Crystal; Symmetry; Case; Theory; Remark; Result
rhombohedral Sb2TeS2; R3m; V_S center, 3a position with (x, y, z) = (0, 0, 0.83); r²SCAN+rVV10 with HSE06 band edges; further charges may be stable; "transition level above valence band (+2/0) 0.85 eV; transition level below conduction band (+2/0) 0.20 eV"
orthorhombic tantalum(V) nitride (Ta3N5); Cmcm; V_N center, Wyckoff site 8f, x = 0, y = 0.05, z = 0.12; HSE06; -; "transition level above valence band (+3/+1) 1.94 eV; transition level below conduction band (+3/+1) 0.30 eV"
monoclinic ordered SiTe0.5Se1.5; Cm; (20-1) facet, top layer Se, then Te, from the bulk band edges; HSE06; -; electron affinity 3.8 eV
hexagonal Al5C3N; P63/mmc; C_i center; r²SCAN with HSE06 band edges; -; "zero phonon line (electron capture at charge +1) 1.24 eV; relaxation energy (electron capture at charge +1) 0.52 eV; mean phonon energy (electron capture at charge +1) 103 meV; lower bound on the Huang Rhys factor (electron capture at charge +1) 5.1; classical barrier to nonradiative capture (electron capture at charge +1) 0.25 eV; emission peak if radiative (electron capture at charge +1) 0.72 eV"